Calculated properties

crystal; space group; theory; average nearest-neighbor distance around S (CN = 6) [Å]
Sc8Sn2SeS5; Immm; r2SCAN; 2.698